Relaxed structures from a DFT study of interstitial O near the interface of amorphous ZrO2 on amorphous Al2O3

They can include metastable forms and reference structures, such as a clean host or a free molecule. Learned potentials proposed many of the starting structures, and made any amorphous part.

A periodic cell (Al52O159Zr40, charge -2), relaxed in r2SCAN:
251
Lattice="11 0 0 0 11 0 0 0 23.5601" pbc="T T T"
Al 7.764 5.667 -0.001
Al 3.302 7.121 0.028
O 0.721 4.495 0.115
Zr 0.051 6.542 0.146
Zr 4.64 2.277 0.433
Zr 1.123 9.443 0.353
O 9.62 3.102 0.493
O 3.75 5.396 0.507
O 2.319 0.139 0.554
O 7.112 7.204 0.56
Zr 8.133 1.818 0.81
Zr 8.062 8.874 1.034
Zr 4.471 9.981 0.973
O 10.11 8.264 1.057
O 1.711 7.541 1.196
O 4.396 7.766 1.362
O 8.575 10.944 1.405
O 7.465 4.937 1.622
O 0.84 1.922 1.651
O 6.307 9.778 1.692
Zr 5.369 5.793 1.87
O 4.38 1.086 1.988
O 5.013 3.688 2.007
O 10.26 5.848 2.11
Zr 10.983 3.802 2.162
O 0.798 9.756 2.378
O 6.984 1.668 2.607
O 3.364 9.886 2.655
Zr 2.058 0.576 2.76
O 1.619 4.303 3.034
Zr 10.671 7.99 3.08
O 8.479 8.94 3.117
Zr 3.003 7.939 3.188
O 3.953 6.146 3.342
Zr 7.37 10.775 3.323
O 6.646 6.686 3.376
Zr 8.254 5.315 3.463
Zr 5.141 2.418 3.628
O 9.465 3.545 3.574
O 1.331 6.991 3.786
O 3.236 1.623 4.085
O 6.923 3.946 4.282
O 8.924 0.597 4.36
O 0.924 0.715 4.448
O 9.386 6.928 4.397
O 6.121 9.65 4.498
Zr 2.593 5.07 4.585
O 4.349 3.946 4.707
Zr 7.43 7.96 4.917
O 10.985 8.913 4.944
Zr 8.301 2.465 5.075
O 3.442 8.465 5.081
O 6.367 1.549 5.205
O 1.756 3.457 5.604
Zr 10.399 10.764 5.582
O 7.48 6.003 5.758
O 8.643 9.354 5.84
Zr 2.271 1.447 5.964
Zr 5.737 4.815 6.038
O 1.492 6 6.148
Zr 10.739 7.173 6.184
Zr 4.715 9.514 6.181
O 4.084 0.482 6.268
O 10.01 1.957 6.283
O 10.107 5.167 6.306
O 4.08 6 6.377
O 6.418 8.362 6.678
O 7.69 3.421 6.785
O 1.244 10.884 6.778
Zr 0.7 4.162 7.204
O 4.81 3.369 7.259
Zr 5.698 1.525 7.469
O 1.002 8.129 7.514
O 7.736 0.836 7.631
Zr 8.44 5.187 7.633
O 9.887 10.513 7.643
Zr 2.817 6.961 7.665
Zr 7.755 9.73 7.65
O 9.351 7.206 7.783
O 1.578 2.375 7.869
O 5.763 10.441 7.918
O 6.378 5.352 8.012
O 3.676 8.824 7.954
Zr 9.494 1.673 8.277
O 10.024 3.737 8.439
O 1.488 5.497 8.537
Zr 0.724 9.925 8.515
O 3.964 1.107 8.811
Zr 5.053 4.327 9.178
O 6.15 2.528 9.282
O 3.993 6.161 9.344
O 10.995 0.837 9.507
O 8.331 9.234 9.5
Zr 4.322 10.202 9.574
O 8.56 5.48 9.68
Zr 2.253 1.862 9.775
O 3.131 3.747 9.818
O 2.185 10.522 9.799
Zr 9.43 7.413 9.958
O 5.695 8.587 10.085
O 10.96 8.864 10.12
O 8.874 2.226 10.178
O 2.204 7.491 10.356
Zr 1.952 5.436 10.531
O 5.901 0.06 10.677
O 0.752 3.704 10.676
Zr 9.647 4.044 10.73
O 10.798 6.163 10.982
Zr 4.363 7.413 11.009
Zr 5.688 2.049 11.21
O 5.5 4.192 11.202
Zr 7.219 9.567 11.255
O 3.741 1.623 11.373
Zr 10.234 0.77 11.455
O 8.226 7.608 11.52
O 3.624 9.273 11.457
Zr 1.522 9.02 11.625
O 1.355 1.427 11.723
O 8.381 0.126 11.983
O 3.23 5.874 12.189
O 10.213 2.566 12.333
O 5.677 6.753 12.332
Al 0.889 3.141 12.401
O 10.992 10.132 12.409
O 9.36 4.837 12.592
O 6.794 1.989 12.833
Al 2.825 1.218 12.861
Al 5.343 4.972 12.921
Al 10.546 6.223 12.87
O 1.005 7.483 12.989
Al 7.351 7.039 13.131
O 6.893 9.028 13.137
O 0.868 4.868 13.178
O 7.024 5.169 13.493
O 2.156 10.492 13.462
Al 8.197 1.167 13.598
O 2.184 2.831 13.585
O 4.351 0.614 13.69
Al 2.485 6.661 13.672
O 4.941 3.372 13.781
O 9.872 0.669 14.026
O 9.088 6.899 13.963
Al 8.449 4.452 14.121
O 3.511 8.117 14.094
Al 0.4 10.678 14.169
Al 5.645 1.698 14.283
Al 3.686 10.02 14.388
O 8.649 2.744 14.526
O 4.538 5.637 14.548
O 6.99 0.396 14.705
Al 1.595 4.158 14.779
Al 6.836 9.589 14.822
O 6.677 7.384 14.944
Al 4.868 7.352 15.064
O 0.939 1.226 15.181
Al 10.277 2.098 15.153
O 2.054 5.881 15.234
Al 4.662 4.039 15.446
O 5.143 9.457 15.433
O 10.961 3.801 15.494
O 10.917 9.605 15.469
Al 8.386 7.26 15.733
O 8.275 9.157 15.793
O 5.207 2.335 15.929
O 8.511 5.096 15.903
O 3.231 10.89 15.919
Al 2.381 1.403 16.141
O 2.804 3.416 16.066
O 10.055 7 16.47
O 9.724 1.21 16.582
Al 10.321 5.151 16.643
Al 9.315 10.402 16.554
O 4.222 7.167 16.739
Al 0.066 8.413 16.744
O 5.667 4.736 17.005
Al 2.421 6.292 16.991
Al 4.392 10.236 17.147
Al 7.457 4.82 17.366
O 1.643 7.893 17.386
O 0.89 5.398 17.488
O 7.376 6.93 17.488
Al 5.606 2.204 17.612
O 7.287 2.868 17.656
O 7.99 0.008 17.774
O 2.525 1.643 17.849
Al 8.562 1.668 17.772
Al 5.636 7.454 17.799
O 10.309 9.65 17.849
O 5.361 0.528 17.989
Al 2.578 3.464 17.977
O 5.534 9.156 18.029
O 9.756 4.389 18.175
O 3.233 5.182 18.208
O 2.962 10.078 18.322
O 4.426 3.102 18.706
Al 4.947 4.912 18.686
Al 6.713 10.306 18.766
Al 2.145 8.671 18.882
O 1.234 3.51 19.176
Al 0.221 4.982 19.183
O 7.618 5.1 19.158
O 9.205 2.036 19.345
O 5.38 6.556 19.282
Al 7.968 6.979 19.348
Al 2.719 0.516 19.371
Al 10.694 10.365 19.411
O 7.556 8.873 19.56
O 0.879 0.622 19.651
Al 8.824 3.846 19.698
O 9.677 6.977 19.659
O 0.714 9.001 19.869
O 1.098 6.239 20.14
O 3.077 7.892 20.124
O 6.728 0.389 20.318
Al 0.996 2.252 20.385
O 2.748 1.934 20.494
O 5.339 4.45 20.492
Al 3.958 3.182 20.59
Al 10.987 7.559 20.585
O 9.47 10.769 20.584
Al 8.272 1.274 20.703
O 10.251 4.24 20.736
O 3.784 10.601 20.69
Al 2.689 6.281 20.949
O 7.816 3.043 20.991
O 7.27 6.997 21.115
Al 5.75 6.105 21.158
O 2.957 4.497 21.323
Al 7.251 8.745 21.29
Al 3.984 8.857 21.343
Al 5.279 0.282 21.431
O 5.07 2.226 21.595
O 5.662 9.355 21.725
Al 6.381 3.478 21.82
O 4.33 6.939 21.901
O 0.434 2.377 22.084
O 0.066 8.063 22.303
Al 9.506 10.625 22.328
O 8.472 1.033 22.487
Al 10.342 3.846 22.518
O 6.419 5.088 22.585
O 1.954 6.335 22.61
O 8.375 9.286 22.568
O 9.414 5.5 22.947
O 3.111 8.924 22.991
Al 2.48 4.537 23.091
O 0.038 10.944 23.09
O 5.092 0.378 23.208
O 2.75 2.766 23.433
Al 1.261 1.522 23.485
O 6.587 2.725 23.493

A periodic cell (Al52O159Zr40, charge +2), relaxed in HSE06:
251
Lattice="11 0 0 0 11 0 0 0 23.5601" pbc="T T T"
O 0.716 4.497 0.128
Zr 0.003 6.512 0.224
Zr 1.147 9.46 0.264
Zr 4.628 2.216 0.434
O 2.335 0.125 0.517
O 9.608 3.048 0.536
O 3.891 5.355 0.509
O 6.891 7.143 0.54
Zr 8.102 1.762 0.776
Zr 7.872 8.83 1.005
O 9.755 8.033 1.052
Zr 4.396 9.995 1.069
O 1.282 7.684 1.435
O 8.477 10.879 1.368
O 4.271 7.733 1.484
O 0.864 1.897 1.637
O 7.441 4.934 1.579
O 6.197 9.753 1.79
Zr 5.423 5.724 1.92
O 4.295 1 2.001
O 5.005 3.595 2.052
O 10.187 5.648 2.08
Zr 10.994 3.738 2.155
O 0.551 9.998 2.2
O 6.936 1.579 2.556
O 3.171 9.787 2.74
Zr 2.022 0.577 2.75
Zr 10.639 8.279 2.891
O 1.667 4.272 2.994
O 8.446 8.975 3.088
Zr 8.39 5.335 3.334
Zr 3.005 7.848 3.317
O 3.953 6.067 3.397
O 6.71 6.662 3.371
Zr 7.424 10.755 3.365
Zr 5.193 2.276 3.591
O 9.553 3.567 3.63
O 1.19 7.181 3.887
O 3.268 1.576 4.106
O 9.02 0.69 4.25
O 7.041 3.931 4.202
O 9.458 6.995 4.286
O 0.988 0.704 4.49
Zr 2.777 4.744 4.519
O 6.084 9.592 4.473
O 4.515 3.784 4.739
O 10.942 9.081 4.824
Zr 7.516 7.937 4.856
Zr 8.377 2.505 5.04
O 6.49 1.507 5.197
O 3.474 8.216 5.308
Zr 10.384 10.842 5.542
O 1.756 3.313 5.619
O 7.603 6.015 5.716
Zr 0.131 7.168 5.699
O 8.552 9.551 5.735
O 1.722 5.845 5.934
Zr 2.363 1.362 5.971
Zr 5.985 4.674 5.953
Zr 4.868 9.453 6.152
O 4.217 0.404 6.278
O 10.07 1.971 6.297
O 10.272 5.438 6.431
O 4.29 5.799 6.39
O 6.502 8.288 6.625
O 7.815 3.547 6.697
O 1.37 10.832 6.817
Zr 0.72 4.131 7.146
O 5.013 3.229 7.205
Zr 3.005 6.938 7.293
O 1.069 8.05 7.29
Zr 5.833 1.367 7.436
Zr 8.521 5.377 7.573
O 9.986 10.445 7.586
O 7.843 0.785 7.669
Zr 7.915 9.518 7.654
O 1.584 2.357 7.913
O 8.977 7.55 7.927
O 5.881 10.306 7.924
O 6.473 5.317 7.967
O 3.77 8.705 7.975
Zr 9.589 1.616 8.266
O 10.046 3.786 8.415
O 1.657 5.526 8.378
Zr 0.757 9.807 8.408
O 4.004 0.946 8.861
Zr 5.213 4.199 8.997
O 6.203 2.4 9.285
O 4.116 6.096 9.423
O 0.057 0.734 9.521
Zr 4.364 10.043 9.498
O 3.322 3.551 9.617
O 8.576 5.612 9.607
O 8.579 9.514 9.649
Zr 2.239 1.671 9.731
O 2.201 10.406 9.823
Zr 9.452 7.498 9.979
O 9.03 2.205 10.145
O 5.968 8.522 10.078
O 0.27 8.556 10.052
Zr 2.25 5.127 10.187
O 0.898 3.741 10.605
Zr 9.575 4.137 10.648
O 5.804 10.951 10.76
O 2.122 7.065 10.957
Zr 4.788 7.276 10.955
O 5.513 4.081 11.117
Zr 5.598 1.899 11.153
O 10.487 6.047 11.171
Zr 7.383 9.753 11.239
O 3.709 8.976 11.251
O 3.674 1.637 11.417
Zr 10.217 0.987 11.477
O 8.437 7.912 11.624
Zr 1.537 9.087 11.625
O 1.285 1.495 11.738
O 2.962 6.396 11.95
O 8.236 0.461 11.978
O 8.19 4.429 12.189
O 6.219 6.526 12.204
O 10.238 2.893 12.284
O 10.947 10.175 12.266
Al 0.941 3.291 12.377
Al 6.485 4.761 12.366
Al 2.726 1.276 12.899
Al 10.743 6.315 12.898
O 6.452 2.156 12.987
Al 7.569 7.367 13.122
O 0.935 7.647 13.141
O 6.971 9.113 13.15
O 0.893 4.95 13.198
O 2.112 10.527 13.388
Al 8.14 1.394 13.566
O 2.213 2.901 13.555
O 9.074 6.322 13.71
O 4.253 0.663 13.766
O 9.888 0.851 13.812
Al 2.42 6.85 13.842
O 6.571 4.638 14.141
O 4.133 6.067 14.115
O 3.431 8.317 14.141
Al 0.317 10.726 14.083
Al 8.385 4.577 14.186
Al 5.65 1.448 14.415
O 8.662 2.857 14.504
Al 3.593 10.098 14.451
O 7.073 0.426 14.704
O 3.938 4.759 14.677
Al 6.877 9.652 14.831
Al 1.713 4.182 14.854
O 6.739 7.329 14.866
O 0.884 1.193 15.118
Al 10.285 2.184 15.105
Al 4.865 7.611 15.073
O 1.869 5.994 15.329
O 5.184 9.489 15.348
O 10.916 3.895 15.44
Al 5.453 4.309 15.443
O 10.807 9.662 15.396
O 5.317 2.553 15.744
O 8.234 9.141 15.831
O 8.438 5.207 15.976
Al 8.217 7.263 16.049
O 3.164 10.892 15.991
O 2.394 3.198 16.221
Al 2.187 1.376 16.264
O 9.996 7.075 16.364
O 9.653 1.229 16.477
Al 10.28 5.192 16.614
Al 9.312 10.416 16.552
O 4.346 7.155 16.684
Al 0.055 8.458 16.685
O 5.857 4.814 17.098
Al 2.252 6.264 17.057
Al 4.271 10.313 17.297
O 1.628 7.941 17.384
Al 5.564 2.274 17.53
Al 7.659 4.693 17.555
O 0.698 5.534 17.618
O 7.362 7.049 17.623
O 7.273 2.835 17.657
O 5.382 0.59 17.822
Al 8.573 1.662 17.766
O 10.349 9.694 17.818
O 8.011 10.998 17.775
Al 5.606 7.497 17.88
O 2.47 1.532 17.974
Al 2.51 3.377 18.012
O 9.549 4.366 18.105
O 3.164 5.153 18.124
O 5.46 9.209 18.073
O 2.902 10.071 18.444
O 4.378 3.11 18.615
Al 4.87 4.916 18.655
Al 6.72 10.309 18.756
Al 2.063 8.658 18.94
O 1.117 3.542 19.152
O 9.196 2.004 19.35
Al 0.106 5.052 19.27
O 7.601 5.117 19.305
O 5.293 6.543 19.299
Al 7.989 6.984 19.427
Al 10.635 10.361 19.436
Al 2.609 0.514 19.499
O 7.559 8.877 19.557
O 9.713 6.865 19.681
O 0.792 0.624 19.759
Al 8.774 3.791 19.777
O 0.621 8.977 19.899
O 2.991 7.901 20.205
O 6.657 0.38 20.286
O 1.057 6.211 20.304
Al 0.893 2.306 20.396
O 5.265 4.41 20.449
O 2.659 2.006 20.512
Al 3.891 3.209 20.643
O 9.386 10.71 20.594
Al 8.229 1.213 20.689
Al 10.952 7.547 20.671
O 10.206 4.188 20.754
O 3.687 10.638 20.783
O 7.742 2.953 20.97
Al 5.762 6.06 21.096
Al 2.651 6.302 21.068
O 7.243 7.031 21.127
Al 7.2 8.776 21.272
O 2.925 4.534 21.403
Al 3.941 8.889 21.358
Al 5.235 0.271 21.457
O 4.994 2.208 21.633
O 5.615 9.376 21.666
Al 6.338 3.426 21.812
O 4.369 6.929 21.885
O 0.407 2.39 22.12
Al 9.461 10.587 22.348
O 0.067 8.065 22.382
O 8.44 1.005 22.477
O 6.45 5.045 22.483
Al 10.321 3.834 22.569
O 8.29 9.274 22.585
O 2.026 6.397 22.811
O 9.387 5.478 22.949
O 0.029 10.912 23.039
O 3.155 8.879 23.059
O 5.085 0.323 23.25
Al 2.499 4.545 23.173
Al 1.272 1.524 23.469
O 6.551 2.696 23.494
O 2.762 2.77 23.471
Al 7.717 5.678 23.506
Al 3.556 7.072 23.525

A periodic cell (Al52O159Zr40, charge +1, net moment 1 μB), relaxed in HSE06:
251
Lattice="11 0 0 0 11 0 0 0 23.5601" pbc="T T T"
Al 3.276 7.131 0.093
O 0.692 4.506 0.171
Zr 0.004 6.55 0.195
Zr 4.611 2.244 0.443
Zr 1.084 9.461 0.395
O 9.588 3.082 0.543
O 7.067 7.217 0.548
O 2.278 0.144 0.587
O 3.732 5.41 0.557
Zr 8.106 1.78 0.819
Zr 7.997 8.892 1.034
O 10.05 8.273 1.054
Zr 4.45 9.981 1.056
O 1.622 7.555 1.295
O 4.346 7.763 1.44
O 8.546 10.925 1.416
O 7.403 4.964 1.612
O 0.843 1.947 1.682
O 6.282 9.794 1.742
Zr 5.33 5.785 1.909
O 4.323 1.057 2.001
O 4.98 3.655 2.018
O 10.193 5.844 2.115
Zr 10.985 3.804 2.182
O 0.716 9.817 2.382
O 6.939 1.605 2.594
O 3.284 9.85 2.702
Zr 2.063 0.588 2.762
O 1.583 4.331 3.1
Zr 10.603 8.079 3.055
O 8.464 8.927 3.096
Zr 2.938 7.915 3.253
Zr 8.271 5.334 3.398
O 3.901 6.131 3.377
O 6.628 6.682 3.393
Zr 7.413 10.761 3.409
Zr 5.17 2.373 3.598
O 9.467 3.599 3.578
O 1.203 7.1 3.935
O 3.281 1.587 4.112
O 9.031 0.724 4.199
O 6.939 3.929 4.226
O 9.37 6.959 4.387
O 0.968 0.739 4.458
O 6.058 9.584 4.454
Zr 2.674 4.962 4.611
O 4.41 3.9 4.715
Zr 7.45 7.948 4.867
Zr 8.326 2.498 5.014
O 10.871 8.976 4.955
O 3.448 8.391 5.139
O 6.448 1.481 5.174
Zr 10.385 10.843 5.503
O 1.806 3.387 5.648
O 8.467 9.654 5.64
O 7.509 5.991 5.721
Zr 2.327 1.405 5.954
Zr 5.831 4.752 5.998
Zr 10.931 7.143 6.017
O 1.62 5.916 6.144
Zr 4.773 9.457 6.13
O 4.138 0.42 6.296
O 10.013 1.944 6.264
O 10.217 5.18 6.284
O 4.17 5.907 6.463
O 6.497 8.337 6.643
O 7.739 3.48 6.697
O 1.282 10.873 6.756
O 4.881 3.266 7.208
Zr 0.746 4.131 7.2
Zr 5.742 1.421 7.423
O 1.111 8.099 7.409
Zr 8.508 5.254 7.507
Zr 7.805 9.725 7.547
O 7.773 0.824 7.638
O 9.406 7.297 7.64
O 9.916 10.473 7.56
Zr 2.884 6.916 7.654
O 1.591 2.331 7.906
O 5.818 10.37 7.92
O 6.437 5.279 7.983
O 3.778 8.743 7.955
Zr 9.554 1.62 8.232
O 10.032 3.731 8.41
Zr 0.737 9.882 8.402
O 1.55 5.468 8.515
O 3.99 0.999 8.892
Zr 5.12 4.218 9.035
O 6.162 2.41 9.235
O 4.101 6.054 9.437
O 8.385 9.262 9.445
O 0.007 0.742 9.495
O 8.615 5.573 9.54
Zr 4.329 10.052 9.518
Zr 2.281 1.801 9.758
O 3.219 3.659 9.769
Zr 9.482 7.44 9.839
O 2.19 10.409 9.794
O 0.054 8.732 9.999
O 8.96 2.189 10.108
O 2.294 7.434 10.228
O 5.788 8.507 10.173
Zr 2.128 5.356 10.439
O 0.825 3.756 10.63
Zr 9.623 4.061 10.58
O 5.85 10.95 10.691
O 10.655 6.081 11.048
Zr 5.641 1.883 11.118
O 5.601 4.032 11.091
Zr 4.473 7.287 11.055
Zr 7.323 9.618 11.144
Zr 10.231 0.877 11.434
O 3.727 1.623 11.446
O 3.669 9.124 11.437
O 8.451 7.811 11.521
Zr 1.565 9.01 11.456
O 1.315 1.474 11.717
O 8.277 0.333 11.909
O 8.264 4.476 12.148
O 10.188 2.76 12.24
O 3.166 6.022 12.182
O 6.15 6.538 12.228
Al 6.544 4.813 12.285
O -0.001 10.145 12.264
Al 0.887 3.214 12.353
Al 10.744 6.303 12.81
Al 2.748 1.246 12.896
O 6.515 2.089 12.953
O 1.035 7.548 12.985
Al 7.587 7.329 13.051
O 7.063 9.077 13.11
O 0.714 4.846 13.198
O 2.142 10.515 13.431
Al 8.186 1.34 13.486
O 2.186 2.893 13.548
O 9.112 6.327 13.674
Al 2.505 6.755 13.708
O 4.277 0.662 13.793
O 9.892 0.776 13.833
Al 8.47 4.55 14.102
O 6.656 4.612 14.072
Al 0.355 10.675 14.056
O 3.526 8.199 14.158
Al 5.714 1.401 14.39
O 4.288 5.941 14.355
Al 3.624 10.056 14.422
O 8.684 2.822 14.456
O 7.145 0.4 14.676
O 4.153 4.717 14.748
Al 1.58 4.101 14.834
Al 6.963 9.641 14.774
O 6.798 7.324 14.863
O 0.883 1.166 15.131
Al 10.267 2.114 15.101
Al 4.992 7.697 15.125
O 1.974 5.885 15.23
O 5.263 9.507 15.269
O 10.839 9.628 15.389
O 10.869 3.838 15.47
Al 5.739 4.234 15.479
O 5.433 2.515 15.744
O 8.264 9.134 15.846
O 8.441 5.179 15.964
O 3.203 10.848 15.989
Al 8.237 7.264 16.053
Al 2.212 1.34 16.246
O 2.398 3.175 16.187
O 10.011 7.053 16.362
O 9.66 1.215 16.508
Al 10.264 5.172 16.599
Al 9.324 10.411 16.561
O 4.416 7.183 16.687
Al 0.067 8.445 16.68
Al 2.26 6.227 16.991
O 5.918 4.818 17.12
Al 4.26 10.344 17.35
O 1.648 7.902 17.35
O 0.726 5.484 17.541
Al 5.599 2.27 17.555
Al 7.713 4.711 17.594
O 7.388 7.048 17.64
O 7.305 2.841 17.672
Al 8.588 1.653 17.8
O 10.366 9.685 17.816
O 8.025 10.991 17.807
O 5.389 0.601 17.871
Al 5.636 7.519 17.915
O 2.529 1.516 17.955
Al 2.543 3.362 17.98
O 9.573 4.39 18.122
O 3.202 5.144 18.058
O 5.474 9.233 18.062
O 2.88 10.062 18.444
O 4.412 3.125 18.617
Al 4.895 4.93 18.665
Al 6.729 10.316 18.792
Al 2.075 8.621 18.923
O 1.147 3.524 19.124
Al 0.148 5.031 19.224
O 7.624 5.12 19.333
O 5.3 6.554 19.317
O 9.193 2.035 19.38
Al 10.656 10.362 19.437
Al 2.617 0.506 19.509
Al 7.975 6.985 19.471
O 7.525 8.871 19.602
O 0.801 0.641 19.747
O 9.698 6.893 19.683
Al 8.799 3.816 19.822
O 0.641 8.977 19.878
O 1.1 6.241 20.173
O 3.023 7.907 20.187
O 6.669 0.395 20.312
Al 0.916 2.318 20.407
O 2.678 2.007 20.503
O 5.279 4.435 20.471
Al 3.91 3.212 20.643
Al 10.97 7.54 20.64
O 9.408 10.739 20.589
Al 8.235 1.238 20.727
O 10.257 4.214 20.756
O 3.703 10.633 20.77
O 7.776 2.995 21.031
Al 2.663 6.307 21.04
Al 5.703 6.089 21.176
O 7.214 7.02 21.163
Al 7.19 8.766 21.331
O 2.921 4.526 21.374
Al 3.921 8.873 21.408
Al 5.231 0.278 21.467
O 5.016 2.224 21.622
O 5.604 9.377 21.716
Al 6.346 3.449 21.851
O 4.294 6.942 21.942
O 0.405 2.4 22.128
O 0.033 8.047 22.337
Al 9.484 10.608 22.343
O 8.447 1.011 22.501
Al 10.318 3.844 22.589
O 6.395 5.067 22.563
O 8.328 9.293 22.584
O 1.918 6.35 22.69
O 9.386 5.486 22.961
Al 2.456 4.547 23.149
O 3.079 8.919 23.064
O 0.02 10.932 23.087
O 5.045 0.352 23.242
Al 1.239 1.535 23.513
O 6.551 2.692 23.512
O 2.738 2.776 23.459
Al 7.72 5.684 23.547
